Calculated properties

At the ωB97M-V//ωB97X-D3(BJ) level, gaseous SbHMe (name: hydrido(methyl)antimony) shows a Sb-centred 5p character of the orbital holding the additional electron in the structurally relaxed anion of 97 % and an rms radius of the added electron's orbital at the anion equilibrium geometry of 2.0 Å.